Calculated properties

Formula  Space group  Method  ΔE relative to Immm [meV/atom]
CaO2  I41/amd  DFT-PBEsol  732.8